Computed values

| Crystal | Space group | Theory | States at the Fermi level [per eV per atom] |
|---|---|---|---|
| Ba4InO | I4_1/a | DFT-r2SCAN | 0.65 |
| Ni2Pt | P-1 | DFT-r2SCAN | 1.16 |
| Y3Ir2Cu2Si4 | Immm | DFT-r2SCAN | 0.48 |
| ZrTi2Pt9 | P4/mmm | DFT-r2SCAN | 0.17 |
| HfNbB2 | Amm2 | DFT-r2SCAN | 0.33 |
| MgAuZn | I4mm | DFT-r2SCAN | 0.26 |
| Mg6AgGa5 | Cmmm | DFT-r2SCAN | 0.31 |
| Sc5O6 | C2/m | DFT-r2SCAN | 0.36 |
| Mg5InSn2 | Immm | DFT-r2SCAN | 0.33 |
| Ag2Mg2AsO6 | C2/m | DFT-r2SCAN | 0.23 |
| PrNiIn4 | Cmcm | DFT-r2SCAN | 0.37 |
| CeGa2Al2 | I4/mmm | DFT-r2SCAN | 0.54 |
| V12Al3Sn | Pmmm | DFT-r2SCAN | 1.04 |
| SrGa | Cmcm | DFT-r2SCAN | 0.86 |
| Ni2Ge | Pmmn | DFT-r2SCAN | 0.36 |
| Hf4MoAu3 | P4/mmm | DFT-r2SCAN | 0.79 |